Computed values

When a neutral vacancy on the selenium sublattice in BaCu2GeS3Se (P1, triclinic) (cell size N_atoms = 32) is calculated with LC-ωPBE+SOC, the calculated largest eigenvalue gap in the neighborhood of the Fermi level is 6.591 eV and the calculated highest occupied to lowest unoccupied eigenvalue gap is 6.591 eV.
When Mo3S2SeTe3 (Cm, monoclinic) is calculated with DFT-LDA (remark: doubtful: it includes the strain energy of another functional's geometry), the enthalpy of formation is -0.6 eV per atom.
When Sc2Rh4ZnSn (R-3m, rhombohedral) is calculated with PET-OMat-S (machine-learned potential), the bulk modulus K is 151 GPa.
When PbSe2 (lead diselenide) (I4/mcm, tetragonal) is calculated with HSE06 hybrid DFT, the calculated largest eigenvalue gap in the neighborhood of the Fermi level is 0.288 eV and the calculated highest occupied to lowest unoccupied eigenvalue gap is 0.288 eV.
We ran rev-vdW-DF2 on WPd12In3 (P4/mmm) and found that its DOS within ~0.4 eV of EF is 0.526 states/eV per atom.
We ran DFT-LDA on t-sodium tetrathioantimonate (remark: doubtful: it includes the strain energy of another functional's geometry) and found that its enthalpy of formation is -0.8 eV per atom.
When a (101)-cut slab of FePt4Pd (about 11 Å thick, with cobalt in place of the outermost platinum) is calculated with HSE12s, the electron work function is 4.1 eV.
We ran HISS on a (100)-oriented surface of Au5Ag2Cu (I4/mmm, tetragonal) (thickness t = 8.0 Å) (remark: doubtful: it includes the strain energy of another functional's geometry) and found that its surface energy is 1.1 J/m2.